Q: What does r2SCAN meta-GGA give for V_O + Cl near the interface of a-HfO2 on a-In2O3 (2.4 Å from interface 1 on the amorphous In2O3 side) (remark: one site in one model; one charge is only metastable; the glass itself may hold the carrier; includes a wider rearrangement of the stack; the same calculation in HSE06 missed its lab check)?
A: The Et − Ev (+2/+1), a-In2O3 is -0.15 eV.